Simulation summary

crystal, system, theory, remark, result
"hydroxylated bixbyite-type In₂O₃(111), 3.4 bridging OH/nm²", "etch step HBr(g) → Br (held as an anion, near the surface but with no covalent bond to it) + H (on 1 O) (HBr splitting its H-Br bond, starting over In and O), in-plane cell area of 1.78 nm²", r²SCAN+rVV10, charges from the smooth valence density, total Bader charge of the gas-derived atoms in the adsorbed product state -0.07 e
bare WZ ZnO (10-10) surface, "etch step *ZnF + HF(g) → *ZnF-F + H (on 1 O), where F is shared with Zn (HF splitting its H-F bond; once the site has reacted with 1 HF), in-plane cell area of 1.34 nm²", r²SCAN+rVV10, charges from the smooth valence density, transition-state Bader charge summed over all atoms of the incoming gas -0.09 e; total Bader charge of the gas-derived atoms in the adsorbed product state -0.10 e
clean GaN(10-10) surface, "etch step ClF3(g) → ClF (on 1 N) + 2 F (each on 1 Ga) (ClF3 breaking its Cl-F bond), in-plane cell area of 0.99 nm²", r²SCAN+rVV10, the path was followed in a higher electronic state; charges from the smooth valence density, total Bader charge of the gas-derived atoms in the adsorbed product state -1.41 e
clean InAs(110) surface, "etch step Br2(g) → Br (on 1 As) + Br (on 1 In) (Br2 breaking its Br-Br bond), in-plane cell area of 1.57 nm²", r²SCAN+rVV10, charges from the smooth valence density, total Bader charge of the gas-derived atoms in the adsorbed product state -0.94 e